Crystal & Space group & System & Theory & Remark & Result \\
\hline
Al₂In₃Sb₅ & R3m, no. 160 & (112̄0) face, 9.0 Å film & TPSS & - & ionization potential 4.73 eV \\
Al₈Ag₈Ca₃Sr & I4mm, no. 107 & - & r2SCAN & doubtful: the k-mesh, or the interpolation on it, may be too coarse & lattice parameter along the a axis 6.172 Å; unit-cell parameter c 22.04 Å \\